Be-doped polar orthorhombic HfO2 (Pca2₁) with Be on 3.12% of cation sites and charge-compensating vacancies on 1.56% of O sites, (001) film at 0% biaxial strain, one quasi-random Hf31BeO63 cell, uniform polarization reversal through the tetragonal structure / r²SCAN+rVV10 (remark: not checked against measurements; the tetragonal structure is distorted) / switching barrier 53.8 meV per formula unit / energy of the reversed state relative to the start, with the dopants left in place 5.9 meV per formula unit / spontaneous polarization (half the charge switched along c) 50.2 μC/cm²
wurtzite BeO with 25% Zn on the cation sublattice, stress-free, one quasi-random Be36Zn12O48 cell, uniform polarization reversal through the layered hexagonal structure / DFT (LDA) (remark: not checked against measurements) / switching barrier 290.6 meV per formula unit / energy of the reversed state relative to the start, with the dopants left in place 2.1 meV per formula unit
wurtzite ZnO with Sn on 4.17% of the cation sites and compensating vacancies on 4.17% of the cation sites, stress-free, one quasi-random Zn44Sn2O48 cell, lowest unconstrained path found for polarization reversal in 48 formula units / r²SCAN+rVV10 (remark: not checked against measurements) / switching barrier 52.5 meV per formula unit
wurtzite AlN with O on 6.25% of the anion sites and compensating vacancies on 2.08% of the cation sites, (0001) film at +3% biaxial strain, Al47N45O3 cell, lowest unconstrained path found for polarization reversal in 48 formula units / HSE06 on r²SCAN+rVV10 geometries (remark: not checked against measurements) / switching barrier 68.5 meV per formula unit